Within optB86b-vdW, AlIn5NP5 (P1) is found to have a calculated gap between filled and empty levels of 0.000 eV.

Within r2SCAN, a neutral Ta vacancy in Ta4CoAl (P4/mcc) (24-atom cell, from the pure elements) is found to have a formation energy of 3.72 eV.

Within vdW-DF3-opt1, AsP2S6 (P-31m) is found to have a formation energy of -0.18 eV per atom.

Within MGGAC, neutral V_Y in YZn4Zr (F-43m) (calculated in a cell of 24 atoms) is found to have a density of states within about 0.4 eV of the Fermi level of 0.749 states/eV per atom.